Compound, Space group, Method, Room-temperature resistivity [μΩ·cm]
MgPdZn2, P4/mmm, r2SCAN, 6.7